DFT results

We ran PBEsol on a (11-20) film of La2SbSe (about 9 Å thick ({110} on the underlying cubic axes), with Ce for the outermost La) and found that its mean nearest-neighbour distance is 2.985 angstrom, its height difference Δz between the highest and lowest atoms is 6.931 angstrom and its substituent–host nearest-neighbor distance in the film is 2.887 angstrom.
We ran PBEsol on the (11-20) surface of Zr2TiNbN4 [P-6m2] (7.6 Å film) and found that its specific surface energy is 2.75 J/m^2.
We ran PET-OMAD-S (machine-learned potential) on ordered Zr2AuZn0.75Hg0.25 [Immm] and found that its bulk modulus B is 116 GPa.
We ran PBEsol on the point defect Cd_Pd (site 6 of 7) in Pd13B2 [P-1] (sublattice concentration 1/26) and found that its substitutional energy is -0.47 eV.
We ran r2SCAN on the point defect B_C in Ti2W4CN5 [P3m1] (sublattice concentration 1/4) and found that its a is 2.885 angstrom, its lattice constant c is 16.88 angstrom, its mean dopant-site bond length (CN = 6) is 2.182 angstrom and its per-atom volume change ΔV/V_0 is 0.431 %.
When the neutral point defect V_P in ordered AlP0.2Sb0.8 [I-4] (40-atom supercell) is calculated with vdW-DF-cx, the net spin magnetization integrated over the cell is 0.995 Bohr magnetons and the maximum site-projected spin moment is 0.039 Bohr magnetons.
We ran HISS on In6P5As [C2] and found that its computed band gap is 1.56 eV.
We ran r2SCAN on the point defect Cu_Mg in SrMg2N2 [P4mm] (12.5% Cu substitution) and found that its net spin magnetization integrated over the cell is 1 Bohr magnetons and its maximum site-projected spin moment is 0.299 Bohr magnetons.
We ran HSE06 on ScAu2Zn2Ga (11-20) [P-3m1] (film 4.5 angstroms in thickness) and found that its computed band gap is 0.00 eV.
When Sr2InSn (1 1 0) [Fm-3m] (film 11.3 angstroms in thickness) is calculated with mBEEF (remark: doubtful: it includes the strain energy of another functional's geometry), the specific surface energy is 0.50 J/m^2.
When ordered Hg0.4Zn0.6Se0.8Te0.2 (0 1 0) [R3m] (film 8.4 angstroms in thickness) is calculated with HSE03, the VBM depth below vacuum is 5.85 eV.
We ran HSE06 on the (0001) surface of In [P63/m] (9.8 Å film) and found that its work function φ is 4.03 eV. Measurements on In (tetragonal, In type, I4/mmm) find a work function of 4.08 eV.